Simulation summary

According to PBEsol, MgZnV2O6 in Amm2 (spins up-up-down) has a maximum spin magnetic moment on a single atom of 1.000 Bohr magnetons and an energy relative to the ferromagnetically initialized solution of -0.533 meV per V atom.
At the HSE06 level, AuAgCu2In in R3m (remark: doubtful: it includes the strain energy of another functional's geometry) shows an enthalpy of formation of 0.08 eV/atom.
At the PBEsol level, Lu8AsPS4 in Amm2 (on the lattice of Sc8AsPS4) shows a DOS within ~0.4 eV of E_F of 0.451 states/eV per atom.
At the LDA level, tetragonal RbCuMnTe₂ in I4̄m2, No. 119 (uniaxial strain ε = +1.2% along [001]) shows a magnetization M of 1.00 μ_B/atom.